First-principles data

Formula  System  Theory  Remark  Result
substitutional Pt at a site 4.1 Å below the Cu(111) surface  -  BEEF-vdW on rescaled rev-vdW-DF2 geometries  the same calculation in rev-vdW-DF2 missed its lab check on pure metals  formation energy of substitutional Pt on the Cu site (referenced to the elemental solids) -0.60 eV
substitutional B at a site 3.0 Å below the Ru(10-10) surface  -  rev-vdW-DF2  this method missed its lab check on pure metals  substitutional incorporation energy (B source: gaseous BH3 minus 3/2 H2, Ru sink: crystalline Ru) 0.97 eV; segregation energy ΔE_seg referenced to a like site 4.6 Å beneath the surface (negative values favour this site) 0.04 eV
Si-terminated C54-TiSi2(111) slab with one Sc-for-Si substitution in its top atomic layer  axis convention a < b < c  BEEF-vdW on rescaled rev-vdW-DF2 geometries  the same calculation in rev-vdW-DF2 missed its lab check on pure metals; the clean surface is partly reconstructed  formation energy of substitutional Sc on the Si site (referenced to the elemental solids) 0.10 eV; segregation energy ΔE_seg referenced to a like site 4.4 Å beneath the surface (negative values favour this site) -0.90 eV
substitutional Pt at a site 5.2 Å below the Rh(110) surface  -  rev-vdW-DF2  this method missed its lab check on pure metals  formation energy of substitutional Pt on the Rh site (referenced to the elemental solids) -0.04 eV
substitutional Hf on the Ni site 0.7 Å below the Ni-terminated δ-Ni2Si(100) surface  lattice parameters b < a < c  r²SCAN+rVV10 on rescaled rev-vdW-DF2 geometries  the same calculation in rev-vdW-DF2 missed its lab check on pure metals; the clean slab may be magnetic  ΔE for host + Hf(s) → host with Hf replacing one Ni + Ni(s, ferromagnetic) 0.54 eV
RuAl(100) slab with one Ga atom substituted at the Ru site 4.3 Å below its Al-terminated surface  -  BEEF-vdW on rescaled rev-vdW-DF2 geometries  the same calculation in rev-vdW-DF2 missed its lab check on pure metals  substitutional incorporation energy (Ga source: gaseous GaH3 minus 3/2 H2, Ru sink: crystalline Ru) -0.86 eV
F in place of one Al atom 2.2 Å below the Al/Rh-terminated RhAl(110) surface  F relaxes off the site  RPBE on rescaled rev-vdW-DF2 geometries  the same calculation in rev-vdW-DF2 missed its lab check on pure metals  substitution energy ΔE_sub (F source: HF gas minus 0.5 H2, Al sink: solid Al) 5.28 eV; segregation energy ΔE_seg referenced to a like site 4.3 Å beneath the surface (negative values favour this site) 0.09 eV
substitutional Ag on one Si site 4.4 Å below the Si-terminated (112) surface of tetragonal WSi2  -  rev-vdW-DF2  this method missed its lab check on pure metals  formation energy of substitutional Ag on the Si site (referenced to the elemental solids) 2.86 eV
substitutional W at a site 2.2 Å below the Ir(111) surface  -  RPBE on rescaled rev-vdW-DF2 geometries  the same calculation in rev-vdW-DF2 missed its lab check on pure metals  formation energy of substitutional W on the Ir site (referenced to the elemental solids) -1.74 eV; segregation energy ΔE_seg referenced to a like site 4.4 Å beneath the surface (negative values favour this site) -0.49 eV
substitutional Hf at the Si site 4.9 Å below the Ni/Si-terminated NiSi(111) surface  lattice parameters b < a < c  BEEF-vdW on rescaled rev-vdW-DF2 geometries  the same calculation in rev-vdW-DF2 missed its lab check on pure metals  formation energy of substitutional Hf on the Si site (referenced to the elemental solids) 0.43 eV
Ni substituting for one Al atom at a depth of 1.1 Å in Al-terminated Al3Ta(110)  -  RPBE on rescaled rev-vdW-DF2 geometries  the same calculation in rev-vdW-DF2 missed its lab check on pure metals  substitution energy relative to bulk Al and ferromagnetic bulk Ni 0.42 eV; segregation energy ΔE_seg referenced to a like site 4.0 Å beneath the surface (negative values favour this site) -0.14 eV
Mo3Si(110) slab with one Ti atom substituted at the Mo site 2.4 Å below its Si-terminated surface  -  BEEF-vdW on rescaled rev-vdW-DF2 geometries  the same calculation in rev-vdW-DF2 missed its lab check on pure metals  formation energy of substitutional Ti on the Mo site (referenced to the elemental solids) -0.61 eV; segregation energy ΔE_seg referenced to a like site 4.1 Å beneath the surface (negative values favour this site) 0.16 eV